We ran r2SCAN+rVV10 on PbSeO₄ (lead selenate) (P2₁/c, no. 14) and found that its depth of the hole polaron level is 1.45 eV and its self-trapped hole (STH) binding energy is 0.543 eV.
We ran r²SCAN on Ra₃SiO₅ (I4/mcm, no. 140) and found that its depth of the hole polaron level is 1.25 eV, its self-trapped hole (STH) binding energy is 0.49 eV and its depth of the self-trapped hole level on O is 1.25 eV.
When Ca₂Hf₃O₈ (C2/m, no. 12) is calculated with r²SCAN, the depth of the hole polaron level is 2.14 eV and the self-trapped hole (STH) binding energy is 0.791 eV.
We ran r²SCAN on pre-perovskite PbTiO3 (I4/m) and found that its depth of the hole polaron level is 1.37 eV and its self-trapped hole (STH) binding energy is 0.44 eV.
When Al2GeO5 (Pnnm) is calculated with r²SCAN, the depth of the hole polaron level is 2.70 eV and the self-trapped hole (STH) binding energy is 1.081 eV.
We ran r²SCAN on Bi14MoO24 (P1) and found that its depth of the hole polaron level is 1.56 eV and its self-trapped hole (STH) binding energy is 0.625 eV.
We ran r²SCAN on Al₂Si₂O₇ (C2/c, no. 15) and found that its depth of the hole polaron level is 2.47 eV, its self-trapped hole (STH) binding energy is 0.95 eV and its depth of the self-trapped hole level on O is 2.47 eV.
We ran r²SCAN on Pb2O(SO4) (C2/m) and found that its depth of the hole polaron level is 1.67 eV and its self-trapped hole (STH) binding energy is 0.57 eV.
When Th(SeO₃)(SeO₄) (P2₁/c, no. 14) is calculated with r²SCAN, the depth of the hole polaron level is 2.30 eV and the self-trapped hole (STH) binding energy is 0.72 eV.
When SrHfO₃ (strontium hafnate) (Pnma, no. 62) is calculated with r²SCAN, the depth of the hole polaron level is 1.60 eV, the self-trapped hole (STH) binding energy is 0.55 eV and the depth of the self-trapped hole level on O is 1.60 eV.
We ran r²SCAN on bridgmanite (MgSiO3) (Pnma) and found that its depth of the hole polaron level is 2.32 eV, its self-trapped hole (STH) binding energy is 0.83 eV and its depth of the self-trapped hole level on O is 2.32 eV.
When C₂O₃F₂ (P2₁2₁2₁, no. 19) is calculated with r2SCAN+rVV10, the depth of the hole polaron level is 2.77 eV and the self-trapped hole (STH) binding energy is 1.158 eV.
We ran r2SCAN+rVV10 on NaVO₂F₂ (P2₁, no. 4) and found that its depth of the hole polaron level is 2.07 eV and its self-trapped hole (STH) binding energy is 0.85 eV.
We ran r²SCAN on InAl₂N₃ (Cmc2₁, no. 36) and found that its depth of the hole polaron level is 0.64 eV and its self-trapped hole (STH) binding energy is 0.035 eV.
When K₂TeO₃ (potassium tellurite) (P3̄, no. 147) is calculated with r²SCAN, the depth of the hole polaron level is 1.72 eV and the self-trapped hole (STH) binding energy is 0.627 eV.
We ran r²SCAN on zircon-type hafnium silicate and found that its depth of the hole polaron level is 1.36 eV, its self-trapped hole (STH) binding energy is 0.36 eV and its depth of the self-trapped hole level on O is 1.36 eV.
We ran r2SCAN+rVV10 on Y₆WO₁₂ (R3̄, no. 148) and found that its depth of the hole polaron level is 1.95 eV and its self-trapped hole (STH) binding energy is 0.724 eV.
We ran r²SCAN on CsHf₂Sb₃O₁₂ (R3̄c, no. 167) and found that its depth of the hole polaron level is 3.08 eV and its self-trapped hole (STH) binding energy is 1.312 eV.
When Sc3Al5O12 (Ia-3d) is calculated with r²SCAN, the depth of the hole polaron level is 2.47 eV and the self-trapped hole (STH) binding energy is 0.811 eV.
We ran r²SCAN on Li₃Zn(CO₃)(PO₄) (P2₁, no. 4) and found that its depth of the hole polaron level is 2.41 eV and its self-trapped hole (STH) binding energy is 0.787 eV.
We ran r²SCAN on Ca4ZnO5 (I4) and found that its depth of the hole polaron level is 1.85 eV and its self-trapped hole (STH) binding energy is 0.976 eV.
We ran r²SCAN on KNaLaTaO5 (P4/nmm) and found that its depth of the hole polaron level is 2.63 eV and its self-trapped hole (STH) binding energy is 0.976 eV.
We ran r²SCAN on Sr₂ZnS₃ (Pnma, no. 62) and found that its depth of the hole polaron level is 0.55 eV and its self-trapped hole (STH) binding energy is 0.05 eV.
When Ca₃Al₃N₅ (P1̄, no. 2) is calculated with r²SCAN, the depth of the hole polaron level is 0.76 eV and the self-trapped hole (STH) binding energy is 0.23 eV.
When Rb₂HfF₆ (rubidium hexafluorohafnate) (P3̄m1, no. 164) is calculated with r²SCAN, the depth of the hole polaron level is 5.01 eV and the self-trapped hole (STH) binding energy is 1.93 eV.
When Ba₂Cu₂O₃ (C2/m, no. 12) is calculated with r²SCAN, the depth of the hole polaron level is 0.83 eV and the self-trapped hole (STH) binding energy is 0.36 eV.
When zinc-blende beryllium oxide is calculated with r²SCAN, the depth of the hole polaron level is 2.42 eV and the self-trapped hole (STH) binding energy is 0.51 eV.
When TmOCl (R3̄m, no. 166) is calculated with r2SCAN+rVV10, the depth of the hole polaron level is 1.39 eV and the self-trapped hole (STH) binding energy is 0.389 eV.
We ran r²SCAN on CsCa(CO3)F (P-62m) and found that its depth of the hole polaron level is 1.84 eV and its self-trapped hole (STH) binding energy is 0.833 eV.
When RbBaPS₄ (Pnma, no. 62) is calculated with r²SCAN, the depth of the hole polaron level is 1.22 eV and the self-trapped hole (STH) binding energy is 0.26 eV.
When Rb₂Zn₃S₄ (Ibam, no. 72) is calculated with r²SCAN, the depth of the hole polaron level is 0.90 eV and the self-trapped hole (STH) binding energy is 0.15 eV.
When KMo₂SbO₈ (P1̄, no. 2) is calculated with r²SCAN, the depth of the hole polaron level is 1.59 eV, the self-trapped hole (STH) binding energy is 0.59 eV and the depth of the self-trapped hole level on O is 0.00 eV.